crystal, symmetry, functional, reflection dip wavelength λ_dip [nm], reflectivity at the dip [%]
ScZr2Ir3, P-3m1, r²SCAN, 530, 34
Hf2Pd2Cu2InAl, P-4m2, r²SCAN, 460, 34
Ba3Al5, P6_3/mmc, r²SCAN, 520, 50
LaMgZn2Ga2, P-3m1, r²SCAN, 670, 56
Hf3Sn, I4/mmm, r²SCAN, 550, 47
TiCo2, P6_3/mmc, r²SCAN, 490, 56
CrB-type CaSi, -, r²SCAN, 410, 37
Na2Tl, C2221, r²SCAN, 740, 64
La2CuAu3Si4, P-4m2, r²SCAN, 690, 47
InZrS2, R-3m, r²SCAN+rVV10, 570, 28
VRu3Si2, P4/mmm, r²SCAN, 720, 47
Zr2S3, P-31c, r²SCAN, 560, 15
Y6NiTe5, C2/m, r²SCAN+rVV10, 650, 25
Sc3AgN, P4/mbm, r²SCAN, 420, 30
ZrPd3Au2, Cmmm, r²SCAN, 480, 52
BaSn2Te4, I422, r²SCAN+rVV10, 410, 27
Mg5Al2Sn, I4/mcm, r²SCAN, 570, 75
Cu10Al3, P63/m, r²SCAN, 410, 32
Mn2CoZn, P4mm, r²SCAN, 460, 48
Ni4Cu2Si7, C2/m, r²SCAN, 620, 46
Sc3Hf3NbN8, R-3m, r²SCAN, 670, 4
Mg2AlSn, I4/mmm, r²SCAN, 740, 67
YMg2Ag2, P-3m1, r²SCAN, 390, 45
ScCoPdAl, F-43m, r²SCAN, 610, 48